First-principles data

compound  space group  case  method  remark  result
NiFe7B4  Cmm2  -  revPBE  -  theoretical bandgap energy 0.0 eV
GaAlAsSb  P3m1  -0.5% uniaxial strain along [1-100]  SevenNet-0+D3(BJ) (machine-learned potential)  -  average volume per atom 26 A^3/atom
MgCa2Zn2O5  R3m  -  MACE-MPA-0 (machine-learned potential)  without LO-TO splitting  highest Γ-point phonon frequency 571 cm-1
CsRbCd2F6  Fm-3m  +1% uniaxial strain along [111]  PBE  doubtful  hole conductivity effective mass (directional harmonic mean) 1.019 m_0